Simulation summary

When Er substituting for Si (Er_Si) in β-N₄Si₃ (charge -1, no free-carrier scattering, 1e20 defects/cm³) is calculated with PBEsol (partly with r2SCAN force constants) + T-matrix and Boltzmann transport (remark: the same calculation in r2SCAN missed its lab check on dopants that give free carriers; this method makes the pure crystal's conductivity far too high), the mean rate of pure mass-difference scattering of phonons by defects at 2 THz is 6.3 ns⁻¹, the mean rate of pure mass-difference scattering of phonons by defects at 3 THz is 73 ns⁻¹, the mean rate of pure mass-difference scattering of phonons by defects at 4 THz is 330 ns⁻¹, the mean rate of pure mass-difference scattering of phonons by defects at 6 THz is 140 ns⁻¹, the mean rate of pure mass-difference scattering of phonons by defects at 8 THz is 80 ns⁻¹ and the mean rate of pure mass-difference scattering of phonons by defects at 12 THz is 65 ns⁻¹.